First-principles data

| compound | space group | case | functional | remark | result |
|---|---|---|---|---|---|
| SiP2O6F2 | P-3 | - | rev-vdW-DF2 | doubtful | hole conductivity effective mass (directional harmonic mean) 2.824 m_e |
| Al5GaP5As | Pmm2 | +2.25% shear strain between [001] and [010] | LDA | - | hole conductivity effective mass (directional harmonic mean) 0.309 m_e |
| ilmenite lithium niobate | - | uniaxial [1-100] strain of +2.25%, laterally clamped | r2SCAN | doubtful | hole conductivity effective mass (directional harmonic mean) 1.808 m_e |
| wolframite InTaO4 | P2/c | -2% biaxial strain in the (010) plane | mBJ | - | hole conductivity effective mass (directional harmonic mean) 2.432 m_e |
| Be1 Mn1 S2 | I-42d | - | r2SCAN | - | hole conductivity effective mass (directional harmonic mean) 1.949 m_e; highest spin moment of any atom 4.279 μ_B; optical transition energy (median) 6.884 eV |
| Pb1 S3 Zn2 | P3m1 | - | PBEsol | - | hole conductivity effective mass (directional harmonic mean) 0.562 m_e |
| K1 La1 O6 Sn2 | P4/mmm | uniaxial [100] strain of +2.4%, laterally clamped | PBEsol | doubtful | hole conductivity effective mass (directional harmonic mean) 1.850 m_e |
| C₈H₈N₁₈O₈ | P-1 | +2% (001) biaxial strain | N12 | - | hole conductivity effective mass (directional harmonic mean) 6.117 m_e |